First-principles data

crystal; space group; system; theory; remark; substitutional energy [eV]
trigonal In₈P₃As₅; P3m1, No. 156; Al(In) center (site 3 of 8), 1 in 24; r²SCAN+D4; doubtful: it includes the strain energy of another functional's geometry; -0.49
trigonal GaAl₂N₂P; P3m1, No. 156; Pb(Al) center (site 3 of 4), 1 in 16; MS0; doubtful: it includes the strain energy of another functional's geometry; 3.95
InSb-IV; Cmcm; Fe substituting for In (site 2 of 2), 1 in 12; GGA-PBEsol; doubtful; 1.59
lithium borocarbide; P63/mmc; substitutional Zn impurity at the B site, substitution level 1/18; r²SCAN; -; 5.27
2Ha-tantalum diselenide; -; Nb(Ta) center, 1 in 8; mBEEF; doubtful: it includes the strain energy of another functional's geometry; -0.31
TiNi12; I4/mmm; Co substituting for Ni (12-fold site), 1 in 24; r²SCAN; -; 0.03
tin sesquisulfide; -; Cl(S) center (2-fold site) in a sheet, 1 in 18; HSE; doubtful: it includes the strain energy of another functional's geometry; -0.25
tetragonal PdNi₂Si₃; P4mm, No. 99; Sb(Si) center (site 1 of 6), 1 in 24; MS-B86bl; doubtful: it includes the strain energy of another functional's geometry; 1.85